Formula  Symmetry  System  Method  Remark  Result
Y6NiIn2  P-62m, no. 189  Ta_Y (14-fold site), sublattice concentration 1/18  rev-vdW-DF2  -  density of states within about 0.4 eV of the Fermi level 1.260 states/eV per atom
Zr3Ta2AlC2  P3m1, no. 156  (11-20) surface, d_slab = 6.3 Å  MGGAC  -  density of states within about 0.2 eV of the Fermi level 0.634 states/eV per atom
4M-yttrium fluoroselenide  -  P_Se (site 1 of 4), x_P = 12.5%  r2SCAN+D3(BJ)  doubtful: the moment doesn't fit the electron count, so bands are partly filled on this k-mesh  net spin moment of the cell 0.600 μB; largest spin moment on one atom 0.349 μB
WMo5N3  P3m1  neutral W vacancy, 36-atom cell  DFT-PBEsol  -  density of states within about 0.4 eV of the Fermi level 0.578 states/eV per atom
Al2VO5  Cmcm  -  N12  -  density of states within about 0.4 eV of the Fermi level 0.305 states/eV per atom; spin polarisation near the Fermi level 98.15 %; largest spin moment on one atom 0.947 μB
ordered In0.4Al0.6As  Cm, no. 8  neutral Al_As (site 3 of 5), periodic cell with 30 atoms  BEEF-vdW  doubtful: the moment doesn't fit the electron count, so bands are partly filled on this k-mesh  calculated widest gap near the Fermi level 0.574 eV; calculated gap between filled and empty levels 0.000 eV
half-Heusler VRuSb  -  (110) surface, d_slab = 10.6 Å  r2SCAN+rVV10  -  surface energy 2.08 J/m2
CoNi2Cu  R-3m  -  DFT-HSE06  doubtful: the run may have ended in a false, metastable or unconverged electronic or spin state  density of states within about 0.2 eV of the Fermi level 0.461 states/eV per atom; spin polarisation near the Fermi level -53.63 %; largest spin moment on one atom 2.152 μB